At the MACE-MPA-0 (machine-learned potential) level, Ni6Te3Se (space group R3, #146) shows a V/N of 17.0 Å³ per atom.

At the DFT-LDA level, Cd2SeTe (space group P-4m2, #115) (uniaxial [001] strain of -1.5%) shows a calculated minimum vertical band gap of 0.389 eV.

According to SevenNet-l3i5 (machine-learned potential), TaCo2Cu (space group P4/mmm, #123) has a V/N of 12.5 Å³ per atom.

According to SCAN, YAgSe2 (space group P3m1, #156) has a V/N of 26.2 Å³ per atom.

At the rVV10 level, Hf2Se4IBr3 (space group P1, #1) shows an electron band mass of 0.51 m_e.

According to r2SCAN meta-GGA, CsAuHgTe2 (space group Cmme, #67) has a lowest zone-centre optic mode frequency (negative when imaginary) of 20.49 cm⁻¹.

According to r2SCAN meta-GGA, IrNiCu (space group I4mm, #107) (under 5 GPa) has a mean density of states in a window of roughly ±0.2 eV centred on EF of 1.205 states/eV per atom and a mean Fermi speed of 2.787 10⁵ m/s.

At the r2SCAN meta-GGA level, Rb2Na2TiSe4 (space group C222) shows a calculated band-gap energy of 2.25 eV.

According to r2SCAN+SOC, HfFe5 (space group F-43m, #216) (under 2.5 GPa) has a total magnetic moment per atom of 1.95 μ_B/atom.

At the r2SCAN meta-GGA level, SrNiZn2 (space group R3m) shows a mean density of states in a window of roughly ±0.2 eV centred on EF of 0.519 states/eV per atom and a mean Fermi speed of 5.761 10⁵ m/s.

At the r2SCAN meta-GGA level, WMo2 (space group P4/mmm, #123) (lattice fixed to that of TaMo2) shows an electron-phonon resistivity at 300 K of 7.5 μΩ cm.

At the DFT-LDA level, bismuthinite (bismuth(III) sulfide) (space group Pnma, #62) (+1.5% biaxial strain parallel to (100), zero out-of-plane strain) shows a calculated band-gap energy of 1.25 eV. Measurements on unstrained Bi2S3 (Pnma) find a band gap of 1.3 eV (direct).